Relaxed structures from a DFT study of Ti on Ga's site at the perfect basal screw dislocation in GaN (P63mc)

They can include metastable forms and reference structures, such as a clean host or a free molecule. Learned potentials proposed many of the starting structures, and made any amorphous part.

The defect in the dipole's cell (Ga287N288Ti, charge -1, net moment 1.5 μB), relaxed in r2SCAN:
576
Lattice="16.6421 -15.5336 1.5917 16.5744 15.5336 -1.592 0 0 12.7345" pbc="T T T"
N 23.268 7.443 -0.682
Ga 10.364 8.083 -0.629
N 12.206 7.45 -0.476
Ga 21.432 8.092 -0.514
N 21.435 10.044 -0.493
Ga 12.213 10.661 -0.488
N 21.427 4.876 -0.407
Ga 12.219 5.499 -0.418
N 17.738 7.458 -0.407
Ga 15.898 8.09 -0.399
N 15.901 10.04 -0.401
Ga 17.739 10.68 -0.395
Ga 21.4 2.925 -0.252
N 15.904 4.864 -0.315
Ga 17.74 5.508 -0.325
N 17.736 12.63 -0.32
Ga 15.898 13.265 -0.295
N 12.205 2.262 -0.185
N 17.723 2.274 -0.14
Ga 15.891 2.914 -0.148
N 15.925 -0.319 0.132
Ga 17.753 0.327 0.103
N 21.422 -0.326 0.177
Ga 12.24 0.317 0.179
Ga 23.232 0.335 0.246
N 3.861 2.275 0.211
Ga 29.741 2.908 0.211
N 17.767 -2.904 0.317
Ga 15.928 -2.269 0.296
N 12.246 -2.92 0.39
Ga 21.454 -2.274 0.402
N 10.43 -0.326 0.377
N 25.991 2.223 0.389
Ga 10.413 -2.269 0.534
Ga 23.304 -4.857 0.642
N 23.287 -2.908 0.603
Ga 7.61 2.902 0.562
N 7.613 4.853 0.611
Ga 26.05 5.478 0.648
N 10.404 -5.503 0.658
N 27.011 -5.497 0.937
Ga 6.701 -4.849 0.941
N 9.43 7.444 0.949
Ga 24.202 8.082 0.889
N 6.691 -2.895 0.966
Ga 27.025 -2.293 1.038
Ga 24.206 2.898 1.035
N 24.216 4.85 0.986
Ga 9.443 5.49 0.964
N 20.5 7.461 1.092
Ga 13.135 8.084 1.124
N 13.14 10.032 1.111
Ga 20.505 10.679 1.115
N 28.86 -2.929 1.206
Ga 4.855 -2.271 1.177
N 27.042 -0.367 1.19
N 9.393 2.247 1.243
N 13.147 4.86 1.198
Ga 20.5 5.513 1.186
N 14.976 7.452 1.193
Ga 18.661 8.095 1.178
N 18.664 10.045 1.188
Ga 14.977 10.674 1.193
Ga 6.646 0.351 1.318
N 18.663 4.872 1.272
Ga 14.982 5.502 1.264
N 14.977 12.623 1.281
Ga 18.66 13.268 1.28
N 4.839 -0.32 1.393
Ga 28.84 0.312 1.424
N 20.469 2.275 1.382
Ga 13.135 2.912 1.397
Ga 18.645 2.921 1.429
N 32.54 -0.319 1.462
Ga 1.151 0.328 1.485
N 14.968 2.27 1.459
N 15.002 -13.264 1.734
N 18.679 -0.317 1.721
Ga 14.999 0.321 1.707
Ga 20.502 0.338 1.726
Ga 18.68 -12.612 1.757
N 13.175 -0.324 1.786
N 28.814 2.257 1.794
Ga 4.796 2.926 1.842
N 18.697 -10.662 1.915
Ga 15.013 -10.033 1.928
N 15.007 -2.911 1.904
Ga 18.689 -2.267 1.9
N 24.235 -0.32 1.934
N 13.179 -10.678 1.999
Ga 20.534 -10.022 2
N 15.007 -8.082 1.996
Ga 18.694 -7.439 2.008
N 18.696 -5.489 1.996
Ga 15.007 -4.86 1.993
N 20.527 -2.903 1.999
Ga 13.169 -2.273 1.954
Ga 9.445 0.318 1.96
N 6.59 2.243 2.026
Ga 26.976 2.869 1.997
N 20.533 -8.073 2.093
Ga 13.166 -7.452 2.067
N 13.171 -5.502 2.078
Ga 20.537 -4.855 2.065
N 9.464 -8.099 2.244
N 9.463 -2.908 2.167
Ga 24.226 -2.256 2.201
N 26.991 4.831 2.199
Ga 6.664 5.49 2.192
Ga 24.235 -7.448 2.297
N 24.24 -5.492 2.261
Ga 9.472 -4.858 2.262
N 7.634 -5.495 2.511
Ga 26.076 -4.851 2.515
Ga 7.641 -2.257 2.547
N 23.268 7.445 2.501
N 26.062 -2.893 2.603
N 10.388 4.851 2.596
Ga 23.271 5.49 2.589
Ga 10.365 8.085 2.554
N 12.206 7.451 2.708
Ga 21.432 8.092 2.669
N 21.435 10.045 2.69
Ga 12.212 10.668 2.695
N 3.922 -2.902 2.768
Ga 29.782 -2.273 2.824
N 7.688 -0.313 2.757
Ti 26.03 0.299 2.841
N 23.205 2.258 2.761
Ga 10.377 2.907 2.832
N 21.427 4.879 2.777
Ga 12.219 5.5 2.766
N 17.738 7.458 2.776
Ga 15.898 8.091 2.785
N 15.901 10.041 2.783
Ga 17.74 10.68 2.788
Ga 21.402 2.93 2.934
N 15.905 4.865 2.869
Ga 17.74 5.508 2.859
N 17.736 12.631 2.864
Ga 15.898 13.267 2.889
N 29.791 -0.325 2.998
Ga 3.904 0.339 3.034
N 12.205 2.262 2.998
N 17.724 2.275 3.044
Ga 15.892 2.915 3.036
N 2.079 -0.316 3.051
Ga 31.613 0.322 3.071
N 17.758 -13.259 3.327
Ga 15.926 -12.619 3.339
N 15.927 -0.318 3.317
Ga 17.755 0.328 3.29
N 21.439 -0.318 3.368
Ga 12.24 0.317 3.363
Ga 23.235 0.363 3.407
N 3.861 2.275 3.394
Ga 29.745 2.913 3.394
N 15.938 -10.669 3.506
Ga 17.773 -10.025 3.513
N 17.767 -2.903 3.501
Ga 15.928 -2.268 3.479
N 21.463 -10.657 3.593
Ga 12.245 -10.043 3.614
N 17.771 -8.075 3.593
Ga 15.93 -7.443 3.587
N 15.933 -5.493 3.587
Ga 17.771 -4.854 3.579
N 12.245 -2.92 3.573
Ga 21.458 -2.27 3.59
N 10.43 -0.325 3.561
N 25.998 2.271 3.629
N 12.238 -8.09 3.667
Ga 21.465 -7.441 3.698
N 21.469 -5.488 3.674
Ga 12.243 -4.867 3.674
Ga 10.412 -2.269 3.717
Ga 7.61 2.903 3.745
Ga 10.397 -7.454 3.82
N 10.404 -5.501 3.841
Ga 23.307 -4.845 3.83
N 23.296 -2.888 3.796
N 7.613 4.854 3.794
Ga 26.049 5.485 3.827
N 23.302 -8.089 3.868
N 27.013 -5.495 4.118
Ga 6.701 -4.849 4.124
N 6.691 -2.895 4.149
Ga 9.443 5.491 4.146
N 9.431 7.445 4.131
Ga 24.202 8.084 4.072
Ga 27.029 -2.265 4.244
Ga 24.216 2.911 4.246
N 24.214 4.864 4.174
N 20.5 7.462 4.276
Ga 13.135 8.087 4.307
N 13.139 10.035 4.293
Ga 20.505 10.68 4.299
N 28.858 -2.918 4.389
Ga 4.855 -2.271 4.361
N 27.088 -0.32 4.437
N 9.393 2.248 4.426
N 13.147 4.86 4.381
Ga 14.981 5.503 4.447
Ga 20.501 5.514 4.371
N 14.975 7.453 4.376
Ga 18.661 8.095 4.361
N 18.664 10.045 4.371
Ga 14.977 10.675 4.376
Ga 6.646 0.351 4.501
N 18.664 4.873 4.456
N 14.978 12.624 4.465
Ga 18.66 13.268 4.464
N 4.838 -0.32 4.577
N 32.541 -0.318 4.646
Ga 28.88 0.329 4.619
N 14.968 2.27 4.642
N 20.471 2.277 4.566
Ga 13.135 2.912 4.58
Ga 18.647 2.922 4.614
Ga 1.152 0.329 4.669
N 15.004 -13.263 4.918
Ga 18.681 -12.612 4.94
N 18.686 -0.315 4.905
Ga 14.999 0.322 4.891
Ga 20.511 0.342 4.917
N 13.175 -0.324 4.97
N 28.818 2.271 4.983
Ga 4.795 2.926 5.025
N 18.698 -10.661 5.098
Ga 15.014 -10.031 5.11
N 15.008 -2.91 5.088
Ga 13.169 -2.273 5.138
Ga 18.691 -2.265 5.084
Ga 9.445 0.318 5.143
N 13.18 -10.673 5.182
Ga 20.535 -10.021 5.183
N 15.008 -8.08 5.179
Ga 13.167 -7.449 5.248
Ga 18.695 -7.438 5.191
N 18.697 -5.488 5.179
Ga 15.008 -4.859 5.177
Ga 20.538 -4.853 5.249
N 20.529 -2.9 5.183
N 24.327 -0.296 5.158
N 6.59 2.243 5.209
Ga 26.991 2.935 5.173
N 20.534 -8.071 5.276
N 13.171 -5.5 5.26
N 9.464 -8.092 5.426
N 24.243 -5.49 5.443
Ga 9.472 -4.858 5.445
N 9.463 -2.908 5.351
Ga 24.256 -2.246 5.392
N 26.999 4.872 5.388
Ga 6.664 5.489 5.375
Ga 24.236 -7.447 5.48
N 7.634 -5.494 5.694
Ga 26.081 -4.853 5.697
Ga 7.641 -2.256 5.731
N 23.267 7.449 5.687
Ga 10.365 8.084 5.737
N 26.074 -2.902 5.788
N 10.388 4.851 5.779
Ga 23.271 5.495 5.775
N 7.688 -0.313 5.941
N 23.2 2.25 5.944
Ga 12.219 5.5 5.949
N 12.206 7.45 5.891
Ga 21.431 8.094 5.854
N 21.435 10.046 5.874
Ga 12.211 10.669 5.879
N 3.922 -2.902 5.952
Ga 29.783 -2.27 6.01
Ga 26.077 0.335 6.019
Ga 10.377 2.907 6.015
N 21.428 4.879 5.962
Ga 17.74 5.508 6.042
N 17.738 7.458 5.96
Ga 15.898 8.091 5.968
N 15.901 10.041 5.966
Ga 17.74 10.68 5.972
N 17.737 12.63 6.048
Ga 21.403 2.928 6.121
N 15.904 4.865 6.052
Ga 15.898 13.266 6.074
N 2.079 -0.316 6.236
N 29.803 -0.322 6.192
Ga 3.904 0.339 6.218
N 12.204 2.262 6.182
N 17.724 2.275 6.227
Ga 15.892 2.915 6.219
Ga 31.621 0.324 6.261
N 17.759 -13.259 6.51
Ga 15.928 -12.617 6.523
N 15.928 -0.318 6.5
Ga 12.239 0.317 6.546
Ga 17.757 0.328 6.472
N 21.456 -0.318 6.55
Ga 23.266 0.355 6.608
N 3.861 2.275 6.577
Ga 29.75 2.916 6.58
N 15.939 -10.668 6.689
Ga 17.774 -10.025 6.696
N 17.768 -2.903 6.684
Ga 15.929 -2.268 6.663
N 10.43 -0.325 6.744
N 21.463 -10.656 6.776
Ga 12.256 -10.028 6.799
N 17.771 -8.075 6.777
Ga 15.931 -7.442 6.77
N 15.933 -5.492 6.77
Ga 17.772 -4.853 6.762
N 12.245 -2.92 6.756
Ga 21.465 -2.269 6.772
N 26.007 2.252 6.754
N 12.242 -8.08 6.85
Ga 21.466 -7.441 6.882
N 21.471 -5.488 6.856
Ga 12.243 -4.867 6.858
Ga 10.412 -2.269 6.901
Ga 7.61 2.902 6.928
Ga 10.398 -7.452 7.003
N 10.404 -5.5 7.024
Ga 23.31 -4.844 7.012
N 23.303 -2.887 6.975
N 7.613 4.853 6.977
Ga 26.05 5.497 7.016
N 23.302 -8.089 7.051
N 27.013 -5.498 7.301
Ga 6.701 -4.848 7.308
N 6.691 -2.894 7.333
Ga 9.443 5.489 7.33
N 9.43 7.443 7.315
Ga 24.201 8.088 7.257
Ga 27.025 -2.266 7.425
Ga 24.218 2.905 7.413
N 24.22 4.857 7.356
Ga 4.855 -2.27 7.544
N 20.5 7.462 7.46
Ga 13.135 8.086 7.49
Ga 18.661 8.095 7.545
N 13.139 10.034 7.476
Ga 20.505 10.68 7.483
N 28.857 -2.918 7.572
N 27.049 -0.324 7.597
N 9.393 2.247 7.61
N 13.147 4.859 7.564
N 18.663 4.872 7.64
Ga 14.981 5.502 7.63
Ga 20.5 5.513 7.554
N 14.975 7.453 7.559
N 18.664 10.045 7.555
Ga 14.976 10.675 7.56
N 14.976 12.624 7.649
Ga 18.66 13.268 7.648
Ga 6.646 0.351 7.685
N 20.468 2.274 7.749
N 4.838 -0.32 7.761
N 32.544 -0.319 7.835
Ga 28.857 0.319 7.794
N 14.968 2.27 7.825
Ga 13.134 2.911 7.764
Ga 18.646 2.921 7.797
Ga 1.153 0.329 7.855
N 15.008 -13.262 8.102
Ga 18.681 -12.612 8.124
N 18.688 -0.316 8.087
Ga 14.999 0.321 8.073
Ga 20.515 0.338 8.097
N 13.175 -0.324 8.153
N 28.817 2.264 8.161
Ga 4.795 2.925 8.209
N 18.698 -10.661 8.282
Ga 15.017 -10.03 8.296
N 15.008 -2.91 8.27
Ga 13.169 -2.273 8.321
Ga 18.693 -2.266 8.266
Ga 9.445 0.318 8.327
Ga 26.988 2.908 8.342
N 13.183 -10.671 8.367
Ga 20.535 -10.021 8.366
N 15.01 -8.08 8.363
Ga 13.169 -7.446 8.435
Ga 18.695 -7.439 8.375
N 13.172 -5.498 8.445
N 18.697 -5.489 8.362
Ga 15.008 -4.859 8.36
Ga 20.538 -4.854 8.431
N 20.531 -2.902 8.364
N 24.3 -0.311 8.365
N 6.59 2.243 8.393
N 20.534 -8.072 8.459
N 9.463 -2.907 8.535
N 9.463 -8.086 8.612
N 24.242 -5.494 8.626
Ga 9.472 -4.857 8.629
Ga 24.249 -2.254 8.582
N 26.996 4.852 8.565
Ga 6.663 5.487 8.559
Ga 24.235 -7.449 8.663
N 7.634 -5.491 8.879
Ga 26.08 -4.858 8.88
Ga 7.641 -2.256 8.914
N 23.267 7.445 8.87
Ga 10.365 8.08 8.92
N 26.071 -2.908 8.97
N 10.388 4.851 8.963
Ga 23.271 5.49 8.957
Ga 21.431 8.092 9.037
N 3.923 -2.902 9.136
N 7.688 -0.313 9.125
N 23.199 2.244 9.121
N 21.428 4.877 9.144
Ga 12.219 5.498 9.132
N 12.207 7.449 9.075
N 17.738 7.458 9.144
N 15.901 10.04 9.15
N 21.435 10.045 9.058
Ga 12.21 10.666 9.063
Ga 29.78 -2.272 9.193
Ga 26.053 0.319 9.189
Ga 10.377 2.906 9.199
N 15.904 4.864 9.235
Ga 17.739 5.508 9.225
Ga 15.898 8.091 9.152
Ga 17.739 10.68 9.156
N 17.736 12.63 9.231
Ga 21.402 2.926 9.301
Ga 15.897 13.266 9.257
N 2.08 -0.316 9.421
N 29.789 -0.325 9.37
Ga 3.904 0.339 9.402
Ga 31.612 0.322 9.443
N 12.205 2.262 9.365
N 17.722 2.274 9.409
Ga 15.891 2.915 9.402
N 17.76 -13.259 9.695
Ga 15.929 -12.618 9.709
N 15.926 -0.319 9.682
N 21.444 -0.321 9.737
Ga 12.24 0.317 9.73
Ga 17.755 0.327 9.653
Ga 15.928 -2.268 9.846
Ga 23.252 0.349 9.805
N 3.861 2.275 9.762
Ga 29.744 2.91 9.763
N 15.939 -10.668 9.874
Ga 17.775 -10.025 9.88
Ga 17.772 -4.854 9.945
N 12.246 -2.919 9.94
N 17.767 -2.904 9.866
N 10.43 -0.325 9.928
N 26 2.243 9.927
N 21.462 -10.657 9.959
Ga 12.253 -10.034 9.982
N 12.24 -8.084 10.034
N 17.771 -8.076 9.96
Ga 15.931 -7.443 9.955
N 15.933 -5.493 9.954
N 21.468 -5.492 10.04
Ga 12.243 -4.866 10.043
Ga 21.46 -2.272 9.956
Ga 21.465 -7.444 10.065
Ga 10.412 -2.269 10.085
Ga 7.61 2.902 10.112
N 23.301 -8.092 10.234
Ga 10.399 -7.451 10.189
N 10.404 -5.499 10.209
Ga 23.307 -4.851 10.195
N 23.295 -2.898 10.16
N 7.613 4.853 10.161
Ga 26.05 5.486 10.196
Ga 24.202 8.084 10.44
N 27.013 -5.503 10.484
Ga 6.701 -4.848 10.492
N 6.691 -2.894 10.517
N 24.218 4.852 10.538
Ga 9.443 5.489 10.514
N 9.431 7.442 10.499
Ga 27.02 -2.274 10.604
Ga 24.213 2.9 10.591
N 20.5 7.461 10.643
Ga 4.855 -2.27 10.728
N 13.147 4.859 10.748
Ga 20.5 5.512 10.737
N 14.975 7.452 10.743
Ga 13.135 8.084 10.674
Ga 18.661 8.095 10.729
N 13.139 10.031 10.659
N 18.664 10.045 10.738
Ga 14.976 10.674 10.743
Ga 20.505 10.68 10.666
N 28.855 -2.921 10.757
N 27.039 -0.332 10.763
N 9.393 2.248 10.794
N 18.662 4.872 10.823
Ga 14.981 5.502 10.814
N 14.976 12.623 10.832
Ga 18.66 13.268 10.831
N 4.839 -0.32 10.945
Ga 6.646 0.351 10.869
N 20.465 2.274 10.93
Ga 13.135 2.911 10.948
N 32.539 -0.319 11.016
Ga 1.15 0.328 11.038
Ga 28.847 0.312 10.976
N 14.968 2.27 11.009
Ga 18.643 2.921 10.979
N 15.004 -13.264 11.285
Ga 18.681 -12.612 11.308
N 13.175 -0.324 11.337
N 18.677 -0.317 11.269
Ga 14.999 0.321 11.257
Ga 20.501 0.337 11.278
N 28.81 2.257 11.345
Ga 18.689 -2.267 11.449
Ga 4.796 2.925 11.393
N 18.697 -10.662 11.467
Ga 15.015 -10.032 11.48
N 15.008 -8.082 11.547
N 18.695 -5.49 11.546
Ga 15.008 -4.86 11.544
N 15.008 -2.91 11.454
N 20.524 -2.907 11.546
Ga 13.169 -2.273 11.505
N 24.29 -0.321 11.544
Ga 9.445 0.318 11.511
Ga 26.98 2.895 11.527
N 13.18 -10.676 11.55
Ga 20.535 -10.022 11.55
N 20.533 -8.074 11.643
Ga 13.167 -7.45 11.619
Ga 18.694 -7.44 11.559
N 13.171 -5.501 11.629
Ga 20.536 -4.858 11.614
N 6.59 2.243 11.577
N 9.463 -2.908 11.719
N 26.992 4.841 11.749
Ga 6.663 5.488 11.743
N 9.464 -8.094 11.795
Ga 24.234 -7.454 11.847
N 24.24 -5.5 11.809
Ga 9.472 -4.858 11.814
Ga 24.243 -2.263 11.763
N 7.634 -5.494 12.062
Ga 26.077 -4.865 12.061
N 26.064 -2.919 12.147
Ga 7.641 -2.256 12.098
N 10.388 4.851 12.147
Ga 23.271 5.489 12.14
N 3.922 -2.902 12.319
N 7.688 -0.313 12.309
N 23.193 2.238 12.301
Ga 29.78 -2.275 12.377
Ga 26.045 0.3 12.362
Ga 10.377 2.906 12.383
N 2.079 -0.316 12.603
N 29.786 -0.327 12.552
Ga 3.903 0.339 12.585
Ga 31.608 0.321 12.625
N 17.758 -13.259 12.878
Ga 15.926 -12.619 12.891
N 15.938 -10.67 13.058
N 21.463 -10.657 13.144
Ga 17.773 -10.026 13.064
N 17.771 -8.076 13.144
Ga 15.93 -7.444 13.138
N 15.933 -5.494 13.138
Ga 17.771 -4.855 13.129
Ga 12.249 -10.04 13.166
N 12.239 -8.089 13.217
Ga 21.464 -7.445 13.249
N 21.465 -5.494 13.224
Ga 12.243 -4.868 13.226
N 23.301 -8.091 13.42
Ga 10.397 -7.455 13.373
